First-principles data

Formula & System & Functional & Result \\
\hline
α-cristobalite SiO2(101) with 4.9 Si-CH3 per nm² & recoil ejection of H from the surface, one trajectory with 5.198 eV imparted along the outward normal to the topmost atom, H, held to the surface by 1 H-C bond, 1.63 nm² surface cell at 0 K & r2SCAN molecular dynamics & force pulling the H back (at 1.79 fs) 4.19 eV/Å; force pulling the H back (at 4.1 fs) 3.80 eV/Å; force pulling the H back (at 7.65 fs) 1.49 eV/Å; force pulling the H back (at 16.76 fs) 0.20 eV/Å; force pulling the H back (at 32.46 fs) 0.00 eV/Å \\
clean Cu(111) surface after addition of 18.2 H/nm² & recoil ejection of H from the surface, outermost H atom with 3 H-Cu bonds to the surface, 2.491 eV recoil along the outward surface normal, 0.66 nm² cell, 0 K, single trajectory & r2SCAN molecular dynamics & force pulling the H back (at 2.55 fs) 1.75 eV/Å; force pulling the H back (at 5.75 fs) 1.89 eV/Å; force pulling the H back (at 10.77 fs) 0.56 eV/Å; force pulling the H back (at 16.95 fs) 0.23 eV/Å \\
initially bare Ru(0001), then modified (added H: 1.3 per nm²) & recoil ejection of H from the surface, kick along the outward normal to the H atom, which has 3 H-Ru bonds to the surface and is outermost, 0.76 nm² cell at 0 K, one trajectory after a recoil of 3.067 eV & r2SCAN molecular dynamics & force pulling the H back (at 2.29 fs) 1.75 eV/Å; force pulling the H back (at 5 fs) 1.99 eV/Å; force pulling the H back (at 8.83 fs) 1.09 eV/Å; force pulling the H back (at 13.66 fs) 0.47 eV/Å; force pulling the H back (at 22.12 fs) 0.17 eV/Å \\
β-Si3N4(0001) with 6.0 Si-H and 6.0 NH per nm² & recoil ejection of H from the surface, one trajectory with 4.375 eV imparted along the outward normal to the topmost atom, H, held to the surface by 1 H-Si bond, 1.50 nm² surface cell at 0 K & r2SCAN molecular dynamics & force pulling the H back (at 1.94 fs) 2.85 eV/Å; force pulling the H back (at 4.3 fs) 2.58 eV/Å; force pulling the H back (at 7.55 fs) 1.21 eV/Å; force pulling the H back (at 11.97 fs) 0.58 eV/Å; force pulling the H back (at 17.65 fs) 0.28 eV/Å \\